First-principles data

1. Co2AlSi2 in P-3m1: PBEsol heat of formation -0.62 eV per atom
2. Ti₂TaVO₈ in P1, no. 1: PBEsol (remark: doubtful: it includes the strain energy of another functional's geometry) heat of formation -2.88 eV per atom
3. In₄PAs₃ in Pmm2, no. 25: PBEsol heat of formation -0.19 eV per atom
4. Na₂TaNbO₆ in C2, no. 5: PBE heat of formation -2.52 eV per atom
5. HfWTe₈ in P422, no. 89: PET-OMat-S (machine-learned potential) heat of formation -0.24 eV per atom
6. Ga2AsN in Cm: LDA (remark: doubtful: it includes the strain energy of another functional's geometry) heat of formation -0.37 eV per atom
7. CsKAgInCl₆ in F4̄3m, no. 216: LDA heat of formation -1.75 eV per atom
8. Pt₃In₅Ga in I4̄m2, no. 119: PBE heat of formation -0.47 eV per atom
9. SrCaSi₄ in P2/c, no. 13: PET-OMAD-S (machine-learned potential) heat of formation -0.42 eV per atom
10. Mg₂Zn₅CdO₈ in Pm, no. 6: r2SCAN heat of formation -1.89 eV per atom
11. HfTi2VO8 in Pm: PBEsol heat of formation -3.00 eV per atom
12. Ba₂CaPbO in P4/mmm, no. 123: LDA heat of formation -1.56 eV per atom
13. In₂Ga₄P₃As₃ in P1, no. 1: PBE (remark: doubtful: it includes the strain energy of another functional's geometry) heat of formation -0.31 eV per atom
14. AlInB₆N₄P₄ in Pm, no. 6: revPBE+D3 (remark: doubtful: it includes the strain energy of another functional's geometry) heat of formation -0.08 eV per atom
15. Ce₂SnSiO₈ in I4̄m2, no. 119: PBE heat of formation -2.70 eV per atom
16. SnGeSi₄ in Imm2, no. 44: PBE heat of formation 0.10 eV per atom